At the DFT (LDA) level, CsInRuH6 [P312, No. 149] shows a cell volume per atom of 13.8 Å³/atom. According to DFT-PBEsol, NbMnRuIr [F-43m] (+1% biaxial strain in the (111) plane) has a cell volume per atom of 14.8 Å³/atom.